r²SCAN run on TaRe3C2 (P-6m2) finished: bulk modulus = 374 GPa
r2SCAN with the gap of G₀W₀@r2SCAN, with independent particles run on zircon-type TaBO4, gap: G0W0 finished: highest principal long-wave refractive index = 2.11, energy of the single oscillator that stands for its dispersion = 10.8 eV
Boltzmann equation in r2SCAN, with Sb's mass set to 74.9 run on LaMnSbO (P4/nmm), temperature: 300, mass of: Sb, mass: 74.9 finished: mean width of the phonons, as a share of their frequency, at 300 K by the Boltzmann equation in r2SCAN, with one element's mass changed = 1.47 %, share of the lattice thermal conductivity that is tunnelling between modes at 300 K by the Boltzmann equation in r2SCAN, with one element's mass changed = 1.17 %, share of the heat-carrying phonons' scattering that is by four-phonon collisions at 300 K by the Boltzmann equation in r2SCAN, with one element's mass changed = 6.9 %, free path beyond which half of the heat is carried at 300 K by the Boltzmann equation in r2SCAN, with one element's mass changed = 43.4 nm
PBEsol run on ZrNb3Zn (P4mm) finished: energy of formation = -0.09 eV/atom
r2SCAN+rVV10 run on Sr3PbSeS3 (P4/nmm) finished: volume = 27.7 Å³/atom
HSE06 run on Cs2Sn5Si3B16N16F24 (P1) finished: energy of formation = -2.10 eV/atom
r²SCAN run on MoO3 (P21) finished: net moment = 0.00 μB/atom
r²SCAN run on Ta2Ru4ZnSn(10-10) surface (R-3m) finished: surface energy = 2.90 J/m2